Calculated properties

A Cr(Mg) center in Zn₂CdMgSe₄ (I4̄2m, no. 121) was studied in HSE06, where its (+/0) CTL above the VBM equals 0.71 eV, its (+/0) CTL below the CBM equals 1.72 eV, its (0/-) CTL above the VBM equals 2.42 eV and its (0/-) CTL below the CBM equals 0.01 eV. N on O's site in Cu3POSe3 (Cm) was studied in r2SCAN with HSE06 band edges, where its (0/-) CTL above the VBM equals 0.06 eV and its (0/-) CTL below the CBM equals 1.21 eV. Within HSE06, a Se(Si) center in SiSe₂ (P2₁/c, no. 14) (4e site (0.34, 0.15, 0.72)) (remark: further charges may be stable) is found to have a (2+/0) CTL above the VBM of 0.54 eV, a (2+/0) CTL below the CBM of 2.54 eV, a (0/-) CTL above the VBM of 2.04 eV, a (0/-) CTL below the CBM of 1.04 eV, a (-/2-) CTL above the VBM of 2.49 eV and a (-/2-) CTL below the CBM of 0.60 eV. C(O)–Zr(Al) in α-Al₂O₃ (R3̄c, no. 167) was studied in r2SCAN (remark: C_O–Zr_Al(+4) may not be converged; the host may rearrange around C_O–Zr_Al(+4)), where its (4+/3+) CTL above the VBM equals 0.80 eV. A La(Nb) center in NbLaCa₂O₆ (R3, no. 146) was studied in HSE06 (remark: further charges may be stable), where its (-/2-) CTL above the VBM equals 0.98 eV and its (-/2-) CTL below the CBM equals 4.34 eV. A Cuᵢ center in B₂O₃-II was studied in r2SCAN with HSE06 band edges (remark: further charges may be stable), where its (2+/+) CTL above the VBM equals 2.21 eV, its (2+/+) CTL below the CBM equals 8.43 eV, its (+/-) CTL above the VBM equals 6.79 eV and its (+/-) CTL below the CBM equals 3.85 eV. Within HSE06, Sn on Hf's site next to a vacancy of Hf in monoclinic HfO2 (P21/c) (remark: the host may rearrange around Sn_Hf–v_Hf(-2); Sn_Hf–v_Hf(-4) may not be converged; Sn_Hf–v_Hf can rearrange into a lower defect) is found to have a (2-/4-) CTL above the VBM of 2.16 eV and a (2-/4-) CTL below the CBM of 3.52 eV. Within r2SCAN with HSE06 band edges, a Fe(Zn) center in wurtzite ZnS (P6₃mc, no. 186) is found to have a (+/0) CTL above the VBM of 1.08 eV, a (+/0) CTL below the CBM of 2.36 eV, a (0/-) CTL above the VBM of 2.90 eV and a (0/-) CTL below the CBM of 0.54 eV. Measurements on ZnS (phase not stated) find a defect level above the valence band of 1.75 eV (for Fe, single donor (0/+)). Within r2SCAN with HSE06 band edges, a N(Al) center in B1 AlN is found to have a (2+/+) CTL above the VBM of 0.73 eV, a (2+/+) CTL below the CBM of 5.33 eV, a (+/0) CTL above the VBM of 1.29 eV, a (+/0) CTL below the CBM of 4.76 eV, a (0/2-) CTL above the VBM of 1.79 eV and a (0/2-) CTL below the CBM of 4.26 eV. Within HSE06, a Sm(Cd) center in ZnCd₂Te₃ (Cc, no. 9) (4a (0, 0.08, 0)) (remark: 4f levels left out) is found to have a (+/0) CTL above the VBM of 1.75 eV and a (+/0) CTL below the CBM of 0.01 eV. Cl on N's site in Ta3N5 (Cmcm) (site 8f at 0 0.05 0.12) was studied in r2SCAN with HSE06 band edges (remark: further charges may be stable), where its (2+/+) CTL above the VBM equals 2.22 eV, its (2+/+) CTL below the CBM equals 0.01 eV, its (+/0) CTL above the VBM equals 2.23 eV and its (+/0) CTL below the CBM equals 0.00 eV. Interstitial H in Ge4Se3S (P-1) was studied in DD-RSH-CAM, where its (+/-) CTL above the VBM equals 0.87 eV and its (+/-) CTL below the CBM equals 0.58 eV.